{"formula": "a-InGaZnO4 (cooling rate 270 K/ps)", "case": "Zn atom (bonded to 5 O; to 4 O without the defect; 2.57 Å from the defect) at interstitial H (charge -1; as a hydroxyl; nearest metals Ga at 2.5 Å, Ga at 2.6 Å, Zn at 2.6 Å, In at 2.7 Å and Ga at 2.8 Å)", "xc": "LAK on r2SCAN geometries", "remark": "such values missed their lab check; a learned potential made the glass; it may ionize in a larger cell; metals trap two of the electrons, and in HSE06 such forms are almost never as stable as charge +1; includes a lasting rearrangement of the glass", "nuclear quadrupole coupling constant C_Q of ⁶⁷Zn [MHz]": -29.6}